{"formula": "alpha-GaN", "case": "Be substitutional on Ga (BeGa), total spin moment of 1 μB in the 0 charge state and 0 μB in the -1 charge state", "xc": "DD-r2SCAN", "remark": "this level is far from its measurements; from an extrapolated curve; such values missed their lab check", "Franck–Condon energy EFC in final charge state 0, from the ground-state geometry of initial charge state -1 [eV]": 1.05, "HR factor, q = 0, starting at the q = -1 geometry": 27}
{"formula": "one Nb atom on a perfect, vacancy-free 1H-MoSe2 ML sheet (freestanding)", "xc": "rev-vdW-DF2 on r2SCAN+rVV10 geometries", "remark": "not checked against measurements; a trap on the path costs more to leave; assumes that the spin changes freely", "energy barrier for passing through the monolayer from the landing site [eV]": 0.36}
{"formula": "amorphous SiO2 surface bearing 4.1 OH groups per nm²", "case": "reaction O-H* + Ru(EtCp)2 → O-Ru(EtCp)* + EtCpH (Ru(EtCp)2 = bis(ethylcyclopentadienyl)ruthenium) at a full inhibitor layer of trimethoxy(phenyl)silane (bound by SiPh(OMe)3 + H* → SiC8H11O2* + CH4O; 2.1 per nm²), 10 Pa gas pressure, 1.45 nm² cell", "xc": "transition-state theory on ωB97M-V//r2SCAN+rVV10", "remark": "not checked against measurements; one patch of a glass that a learned potential made; the slab has a lower form; with estimated vibrations", "base-10 logarithm of the per-site net rate in s⁻¹ at 150 °C, assuming no competing reactions": -29.9, "base-10 logarithm of the per-site net rate in s⁻¹ at 250 °C, assuming no competing reactions": -24.8, "base-10 logarithm of the per-site net rate in s⁻¹ at 350 °C, assuming no competing reactions": -21.4}
{"formula": "cubic O3Y2", "case": "N substitutional on O (NO), charge +3, spin 1, about C1 symmetry, nucleus: N with 1 O at 1.26 Å and 3 Y at 2.45 to 2.72 Å, part of the defect and with the most spin", "xc": "r2SCAN on HSE06 geometries", "remark": "this charge is never the stable one; in a test radical the isotropic part was over 25% off the all-electron value", "¹⁴N Fermi contact hyperfine constant [MHz]": 37.3, "b(¹⁴N) in A∥ = a + 2b [MHz]": -18.1}
{"formula": "C", "sg": "Fd-3m", "case": "As on C's site at the Lomer edge dislocation, Burgers vector 1/2⟨110⟩, line along ⟨110⟩, glide plane (001), core structure: 5/7 ring, one defect per 10.1 Å of line", "xc": "r2SCAN", "remark": "the crystal between the cell's cores is strongly sheared", "As nearest-neighbour distance at the dislocation core (q = +1) [Å]": 1.84, "Löwdin Q(As), core site, charge state +1 [e]": 1.11, "distance from the dislocation core center to the most stable site, q = +1 [Å]": 1.4, "excess Voronoi volume of its most stable site in the clean dislocation core, for charge state +1 [%]": 29.4}
{"formula": "gas-phase dissociative ionization e⁻ + SiMe2(SiMe3) → SiMe(SiMe3)⁺ + CH3 + 2 e⁻", "xc": "B2GP-PLYP-D3(BJ)//ωB97X-D3(BJ)", "remark": "not checked against measurements", "thermodynamic energy threshold E_thr at 0 K [eV]": 9.83}
{"formula": "amorphous InGaZnO4 (cooled at 3 K/ps)", "case": "O atom (bonded to 2 In, 1 Ga and 1 Zn at 1.98 to 2.16 Å), defect-free, quenched sample 1", "xc": "HSE06 on r2SCAN geometries", "remark": "such values missed their lab check; a learned potential made the glass", "¹⁷O quadrupolar coupling constant C_Q [MHz]": 1.34}
{"formula": "clean Cu(111) surface", "case": "reaction HfCp(NMe2)3 → Hf(C5H5)(NMe2)2* + NMe2* (HfCp(NMe2)3 = (cyclopentadienyl)tris(dimethylamido)hafnium) at a full inhibitor layer of hexafluoroacetylacetone (enol) (bound by Hhfac → C5HO2F6* + ½ H2; 2.7 per nm²), less one molecule per cell,, 10 Pa gas pressure, 1.48 nm² cell", "xc": "transition-state theory on r2SCAN+rVV10", "remark": "not checked against measurements; an unconfirmed saddle; the inhibitors move aside, over an unknown barrier; the product can fall back, so it assumes a further step that takes 1 s; with estimated vibrations", "base-10 logarithm of the per-site net rate in s⁻¹ at 150 °C, assuming no competing reactions": -16.7, "base-10 logarithm of the per-site net rate in s⁻¹ at 250 °C, assuming no competing reactions": -16.8, "base-10 logarithm of the per-site net rate in s⁻¹ at 350 °C, assuming no competing reactions": -16.8}
{"formula": "amorphous 1:3:2 indium-gallium-zinc oxide", "case": "O atom (neighbours Ga at 1.91 Å (which has 4 O), Ga at 1.95 Å (4 O), Zn at 2.01 Å (4 O), In at 2.29 Å (5 O); 2.62 Å from the defect) at an O vacancy (charge 0; the missing O was bonded to 2 In, 1 Ga and 1 Zn; nearest metals In at 1.4 Å, Ga at 1.6 Å, In at 2.5 Å, Zn at 2.6 Å and Ga at 3.7 Å)", "xc": "r2SCAN", "remark": "such values missed their lab check; a learned potential made the glass", "¹⁷O quadrupolar coupling constant C_Q [MHz]": -1.58, "electric field gradient asymmetry parameter": 0.77}
{"formula": "h-BN", "case": "Er on B's site", "xc": "G0W0@r2SCAN + r2SCAN+rVV10 relaxation energies", "remark": "may be too deep; the host's gap may be too narrow; not converged with the cell's size; not checked against measurements; 4f levels left out", "acceptor ionization energy (0/-1) [eV]": 5.68}
{"formula": "clean Ru(0001) surface", "case": "surface Ru atom (bonded to 9 Ru, and to C of the adsorbate; level with the adsorbate-free surface's top heavy atom; one of 3 alike) beside intact adsorbed benzene, θ = 0.99 nm⁻²", "xc": "r2SCAN+rVV10", "length of the shortest ruthenium–ruthenium bond [Å]": 2.60, "Ru-Ru bond length (max) [Å]": 2.76, "d(Ru–C_ads) [Å]": 2.15}
{"formula": "β-N4Si3", "sg": "P63/m", "case": "O–Si complex (O_{i}–Si_{N}), charge 0, spin 1/2, on the N site with 3 Si at a mean 1.74 Å, about C1 symmetry, nucleus: Si with 1 O at 1.65 Å and 3 N at 1.70 to 1.81 Å, 2.64 Å from the atom with the most spin", "xc": "DD-PBE0 on HSE06 geometries", "remark": "this charge is never the stable one", "Voronoi atomic spin population ρ [electrons]": 0.040}